Computed values

When VWB₄ (#47) is calculated with LDA (remark: doubtful: it includes the strain energy of another functional's geometry), the energy of mixing from VB2 and WB2 in the P6/mmm structure is -8.182 meV/atom. We ran HSE06 on VW₃B₈ (#191) (remark: doubtful: it includes the strain energy of another functional's geometry) and found that its energy of mixing from VB2 and WB2 in the P6/mmm structure is 7.544 meV/atom.